| crystal | functional | Rh-Br distance (new bond in the first product) [Å] | Rh-Br Mayer bond order (new bond in the first product) | Hirshfeld charge on the Rh in the first product [e] | H-H distance (new bond in the second product) [Å] | H-H Mayer bond order (new bond in the second product) |
|---|---|---|---|---|---|---|
| homogeneous gas-phase protolytic reaction between RhH(CO)4 and HBr producing RhBr(CO)4 and H2 | ωB97X-D3(BJ) | 2.49 | 0.88 | 0.21 | 0.76 | 1.00 |